Simulation summary

With ωB97X-D3(BJ), we obtain for the exit-channel complex of the gas-phase MoI$_{4}$ + Zn(C$_{2}$H$_{5}$)$_{2}$ → Mo(C$_{2}$H$_{5}$)I$_{3}$ + Zn(C$_{2}$H$_{5}$)I ligand exchange (2S+1 = 3) a I-Zn Mayer bond order (shorter additional bond between the two reactants) of 0.35, a I-Zn distance (longer additional bond between the two reactants) of 2.80 Å, a I-Zn Mayer bond order (longer additional bond between the two reactants) of 0.30, a total Hirshfeld charge on the first reactant's atoms of -0.11 e and a net spin population on the first reactant's atoms of 1.97.